LAK on r2SCAN geometries run on amorphous InGaZnO4 (a-InGaZnO4), Ga atom (bonded to 5 O; 3.95 Å from the defect) at an O vacancy (charge 0; the missing O was bonded to 1 Ga and 2 Zn; nearest metals Zn at 1.8 Å, Zn at 2.4 Å, Ga at 3.5 Å, Zn at 3.6 Å and Zn at 3.6 Å) (remark: such values missed their lab check; a learned potential made the glass; it may ionize in a larger cell; includes a lasting rearrangement of the glass; the sign means little, as η is near 1) finished: NQCC C_Q for Ga-71 = 14.4 MHz